DFT results

Pd₉Zn₉Si₂ (space group No. 123) by r²SCAN -> density 9.56 g/cm³, energy above competing phases 62 meV/atom, cohesive energy 3.45 eV/atom, states at Fermi level 0.31 per eV per atom
LaVO₄ (space group No. 60) by r²SCAN -> density 5.05 g/cm³, energy above competing phases 22 meV/atom, cohesive energy 6.59 eV/atom
NaTi₂O₄ (space group No. 227) by r²SCAN -> shear modulus 55 GPa, Young's modulus 146 GPa
Nd16O25 (space group R3) by HSE06 (remark: 4f levels left out) -> calculated band gap 0.55 eV
Ni4Ga2AlSi4P (space group P-42m) by revTPSS -> formation energy -0.40 eV per atom
CuBS₂ (space group No. 29) by r2SCAN+rVV10 -> shear modulus 70 GPa, Young's modulus 178 GPa
CsZr₃Te₂ (space group No. 129) by r2SCAN+rVV10 -> formation energy -0.82 eV per atom
Lu₂C (space group No. 164) by r²SCAN (remark: the magnetic order is undecided) -> net magnetic moment 0.08 μB per atom